Computed values

| Crystal | Space group | Case | Method | Remark | Result |
|---|---|---|---|---|---|
| BC5Li | Amm2, No. 38 | (0 1 0) face, 11.5 Å slab | GGA-PBEsol | - | EA 5.02 eV |
| GeO4Si | P21/c, No. 14 | (0 1 0) face, 8.6 Å slab | PET-OMAD-S (machine-learned potential) | - | E_surf 1.13 J/m^2 |
| cubic CTa | - | neutral C vacancy, 32-site supercell, μ_Ta at the Ta-rich limit | r²SCAN | doubtful | formation energy -0.61 eV |
| rock-salt MgSe | - | - | LDA | - | V/N 19.6 Å³/atom |
| C3NV4 | Pm-3m, No. 221 | neutral N vacancy, 32-atom supercell | GGA-PBEsol | - | electronic density of states near the Fermi level (within about 0.4 eV) 0.588 states/eV per atom |
| C14 HfAl2 | P63/mmc | - | GGA-PBEsol | - | enthalpy of formation -0.45 eV/atom |
| CdF8Mg3 | Cmmm, No. 65 | - | GGA-PBEsol | - | unit cell dimension a 6.685 Å; b-axis length 6.769 Å; cell length c 6.350 Å; mass density 3.899 g/cm3; average nearest-neighbour interatomic distance 2.011 Å; average nearest-neighbor distance around F (CN = 3) 2.060 Å |
| rutile VO2 | P42/mnm | (100) surface, 6.8 Å film | r²SCAN | doubtful: it includes the strain energy of another functional's geometry | E_surf 0.80 J/m^2 |